Computed values

We ran SG4 on orthorhombic Ga3 Mo2 Ta4 Zn1 [Amm2] (remark: doubtful: the cell and its end members may not have kept one structure) and found that its excess enthalpy over a mechanical mixture of P4/mbm Ta2MoGa2 and P4/mbm Ta2MoZn2 is -25.55 meV per atom.
We ran HISS on triclinic Al5 Cd1 Co1 Ni2 Pt3 [P1] (distant pair) (remark: not the ground state; doubtful: it includes the strain energy of another functional's geometry) and found that its E_int of the pair (< 0 for attraction) is 0.082 eV.
When a neutral As-on-In antisite (site 3 of 5) in monoclinic Al1 As6 In5 [Pm] (24-atom cell, μi = μi(pure element)) is calculated with r2SCAN+SOC (remark: doubtful: it includes the strain energy of another functional's geometry), the energy of formation is 1.96 eV.
When a (101)-oriented surface of tetragonal Au1 Ir1 Sr4 [P4/mmm] (16.9 Å thick layer) is calculated with HSE (remark: doubtful: it includes the strain energy of another functional's geometry), the surface formation energy is 0.39 J m-2.